Computed values

## water-induced Ge–Ge bond scission in the Ge(OH)2F-GeH3 cluster model of germanium in aqueous solution, associative route in pure H₂O, 3 explicit waters in addition to the reactants
PBE0-D3(BJ)/SMD//B3LYP-D4 results
remark: this method missed its lab check; ωB97M-V's barriers for Ge and SiGe are far above those from measured etch rates
ΔG‡ at 25 °C (maximum rise in G from the reactants or any prior minimum): 155.1 kJ mol⁻¹
log10 of the per-bond transition state theory rate in s⁻¹ at 25 °C in pure H2O: -14.4

## Si-C oxidation in Si(OH)F2-CH2SiH3 (SiC or SiCO cluster model) by H2O2 with F⁻, aqueous, microsolvated with 3 more H2O, 1 mol/L etchant, pre-formed etchant complex, alternative route, oxidation in several steps
ωB97M-V/SMD//B3LYP-D4 results
remark: this method missed its lab check; probably too high, as this functional overestimates saddles with a long O-O bond
ΔG‡ at 25 °C (maximum rise in G from the reactants or any prior minimum): 131.0 kJ mol⁻¹

## the aqueous oxidation of the Si-Si bond of SiH2(NH2)-SiH3 (a cluster model of silicon-rich nitride) by H2O2, 3 further explicit waters, etchant at 1 mol/L, multistep oxidation
DLPNO-CCSD(T)/CBS//B3LYP-D4 plus ωB97M-V/SMD solvation results
remark: this method missed its lab check; probably overstates the barrier, as another protonated group would leave first
ΔG‡ at 25 °C (maximum rise in G from the reactants or any prior minimum): 69.7 kJ mol⁻¹
log10 of the reaction rate per bond in 1/s from the Eyring equation at 25 °C with 1 M etchant: 0.6

## aqueous scission of the silicon–oxygen bond in Si(OSiH3)(OH)F-OSiH3 (a molecular model for SiO2) by H3PO4 in the presence of H3O⁺, 3 more waters included explicitly, 1 mol dm⁻³ etchant with its components already associated, proceeds associatively
ωB97M-V/SMD//B3LYP-D4 results
remark: this method missed its lab check
ΔG‡ at 25 °C (maximum rise in G from the reactants or any prior minimum): 69.1 kJ mol⁻¹
log₁₀(k_TST/s⁻¹) per bond (25 °C, [preassociated etchant] = 1 M): 0.7

## SiH(NH2)2-H cluster modelling H-rich nitride or polysilazane, with its Si-H bond oxidized by H2O2 in aqueous solution, 3 extra explicit H2O, [etchant] = 1 M, multistep oxidation, not the lowest path found
DLPNO-CCSD(T)/CBS//B3LYP-D4 plus ωB97M-V/SMD solvation results
remark: this method missed its lab check
ΔG‡ at 25 °C (maximum rise in G from the reactants or any prior minimum): 76.6 kJ mol⁻¹

## the aqueous oxidation of the Si-Si bond of Si(OH)2-Si on an edge of a ten-atom cage cut from silicon and capped with H, as on a (100) face (a cluster model of silicon) by H2O2 with F⁻, 3 further explicit waters, etchant at 1 mol/L, its parts already together, multistep oxidation
LC-ωPBE-D3(BJ)/SMD//B3LYP-D4 results
remark: this method missed its lab check
ΔG‡ at 25 °C (maximum rise in G from the reactants or any prior minimum): 108.5 kJ mol⁻¹
log₁₀(k_TST/s⁻¹) per bond (25 °C, [preassociated etchant] = 1 M): -6.2

## HF attack on cluster-modeled low-k organosilicate (Si(CH3)F2-OSiH3) in water with Si-O bond rupture, with 3 extra explicit water molecules and 1 M etchant, via an associative route other than the lowest route identified
PBE0-D3(BJ)/SMD//B3LYP-D4 results
remark: this method missed its lab check
ΔG‡ at 25 °C (maximum rise in G from the reactants or any prior minimum): 56.0 kJ mol⁻¹

## aqueous cleavage of the Ge-O bond of Ge(GeH3)2(OH)-OGeH3 (a cluster model of germanium's native oxide) by acid hydrolysis with H3O⁺, explicit solvation by 3 further H2O, 1 mol dm⁻³ etchant, by an associative mechanism
PBE0-D3(BJ)/SMD//B3LYP-D4 results
remark: this method missed its lab check
ΔG‡ at 25 °C (maximum rise in G from the reactants or any prior minimum): 34.0 kJ mol⁻¹
log10 of the reaction rate per bond in 1/s from the Eyring equation at 25 °C with 1 M etchant: 6.8

## cleavage of the Si–H bond in Si(SiH3)3-H (Si cluster model) by aqueous OH⁻, explicit solvation by 2 further H2O, 1 mol dm⁻³ etchant, by an associative mechanism
PBE0-D3(BJ)/SMD//B3LYP-D4 results
remark: this method missed its lab check
ΔG‡ at 25 °C (maximum rise in G from the reactants or any prior minimum): 62.1 kJ mol⁻¹
log10 of the reaction rate per bond in 1/s from the Eyring equation at 25 °C with 1 M etchant: 1.9

## the aqueous cleavage of the W-O bond of WO2(OH)-OWO2OH (a cluster model of WO3) by acetic acid, 3 further explicit waters, etchant at 1 mol/L, a path on which the metal first binds the new group
ωB97M-V/C-PCM//B3LYP-D4 results
remark: this method missed its lab check; the metal has fewer neighbors than in many solids, so may react far more easily than its film; the metal may hold too few waters; ωB97M-V's barriers on metals are below measured ones; forms with a further bridge, which can be much lower, were left out
ΔG‡ at 25 °C (maximum rise in G from the reactants or any prior minimum): 38.2 kJ mol⁻¹
log10 of the reaction rate per bond in 1/s from the Eyring equation at 25 °C with 1 M etchant: 6.1

## Si-C bond rupture in the SiF3-CH2Cl model cluster by HF(aq), representing a pristine or plasma-processed low-k film, explicit solvation by 3 further H2O, 1 mol dm⁻³ etchant, by an associative mechanism
ωB97M-V/SMD//B3LYP-D4 results
remark: this method missed its lab check
ΔG‡ at 25 °C (maximum rise in G from the reactants or any prior minimum): 124.6 kJ mol⁻¹
log10 of the reaction rate per bond in 1/s from the Eyring equation at 25 °C with 1 M etchant: -9.0
Eyring log(k_2/M⁻¹ s⁻¹) per bond at 25 °C and infinite dilution: -9.0

## aqueous scission of the silicon–oxygen bond in SiF3-OSi(OH)3 (a molecular model for SiO2) by H3PO4 in the presence of H3O⁺, 3 extra explicit H2O, [preassociated etchant] = 1 M, associative alternative to the lowest-energy path found
PBE0-D3(BJ)/SMD//B3LYP-D4 results
remark: this method missed its lab check
ΔG‡ at 25 °C (maximum rise in G from the reactants or any prior minimum): 57.4 kJ mol⁻¹